Computed values

Q: What does MS2 give for rock-salt HfN?
A: The density of states within about 0.2 eV of the Fermi level is 0.296 states/eV per atom and the mean Fermi velocity is 11.14 10⁵ m/s.